Computed values

S-decorated Si dangling bond with one back bond each to Ge, O and Si near the interface of the HfO₂/SiO₂ stack with Si₀.₇₅Ge₀.₂₅(001) coherently strained to Si, 0.6 Å into the Si0.75Ge0.25 from interface 1, the upper (001) face of Si0.75Ge0.25 against SiO2 by HISS (remark: one site in one model; a lower structure may be missing; the passivant also bonds to other atoms; the defect moves or rebonds away from this site; the same calculation in HSE06 missed its lab check) -> E_t − E_v (+1/-1), Si₀.₇₅Ge₀.₂₅ 0.44 eV
interstitial H near SiO₂ on Si-strained Si₀.₇₅Ge₀.₂₅(001), 1.9 Å into the amorphous SiO2 from interface 2, bonded to 1 O at charge +1, bonded to 1 Si at charge -1 by hybrid DFT (HSE06) (remark: one site in one model; a metastable level; a lower state of another sort isn't counted; the H stays a proton, with its electrons on the stack's own atoms; its depth differs with its charge; this method missed its lab check) -> E_t − E_v (0/-1), Si₀.₇₅Ge₀.₂₅ 0.50 eV, depth of the (0/-1) level below the Si₀.₇₅Ge₀.₂₅ conduction band minimum 0.42 eV, E(0/-1) − E_V, with E_V of amorphous SiO₂ 4.77 eV, CTL (0/-1) depth below the a-SiO₂ CBM 2.70 eV
Si vacancy (V_Si) near the interface of a coherent Si₀.₇₅Ge₀.₂₅ film on Si(001), 7.6 Å into the Si0.75Ge0.25 from interface 1, at a site bonded to 1 Ge + 3 Si by hybrid DFT (HSE06) (remark: one site in one model; this method missed its lab check) -> E_t − E_v (0/-1), Si₀.₇₅Ge₀.₂₅ 0.57 eV, depth of the (0/-1) level below the Si₀.₇₅Ge₀.₂₅ conduction band minimum 0.34 eV, 0/-1 CTL with respect to the VBM of Si 0.83 eV, CTL (0/-1) depth below the Si CBM 0.29 eV, E_t − E_v (-1/-2), Si₀.₇₅Ge₀.₂₅ 0.75 eV, depth of the (-1/-2) level below the Si₀.₇₅Ge₀.₂₅ conduction band minimum 0.16 eV